First-principles data

When hexagonal TaNi₇ (P6̄m2) is calculated with r2SCAN meta-GGA, the mass density is 10.91 g/cm^3, the E_hull (compound itself excluded from the hull) is 80 meV/atom, the atomisation energy per atom is 5.16 eV per atom and the density of states at the Fermi level is 0.96 per eV per atom.

When NdCu3Fe4O12 (Im-3) is calculated with r2SCAN+U, the mass density is 6.15 g/cm^3 and the E_hull (compound itself excluded from the hull) is 0 meV/atom.

When CaZrO3 (Pnma) is measured, the density is 4.621 g/cm³ (perovskite type, X-ray cell volume). When orthorhombic CaZrO3 (Pnma) is calculated with r2SCAN meta-GGA, the mass density is 4.62 g/cm^3 and the atomisation energy per atom is 6.85 eV per atom.

We ran r2SCAN meta-GGA on orthorhombic La₂Cu₂O₅ (Pbam) and found that its mass density is 7.21 g/cm^3, its E_hull (compound itself excluded from the hull) is 13 meV/atom and its atomisation energy per atom is 5.71 eV per atom.

When monoclinic Y₈Ni₃SnF₃₂ (C2/m) is calculated with r2SCAN+U, the mass density is 4.33 g/cm^3 and the E_hull (compound itself excluded from the hull) is 87 meV/atom.

We ran r2SCAN meta-GGA on monoclinic Ti₃NbO₈ (P2/m) and found that its mass density is 4.69 g/cm^3, its E_hull (compound itself excluded from the hull) is 15 meV/atom, its atomisation energy per atom is 6.78 eV per atom and its density of states at the Fermi level is 0.39 per eV per atom.

When monoclinic Ca₃(TeO₃)₂Br₂ (C2/m) is calculated with r2SCAN+rVV10, the mass density is 3.97 g/cm^3, the E_hull (compound itself excluded from the hull) is 60 meV/atom and the atomisation energy per atom is 4.63 eV per atom.

When tetragonal Cu₂AlBTe₄ (I4̄) is calculated with r2SCAN meta-GGA, the mass density is 5.73 g/cm^3, the E_hull (compound itself excluded from the hull) is 93 meV/atom and the atomisation energy per atom is 3.47 eV per atom.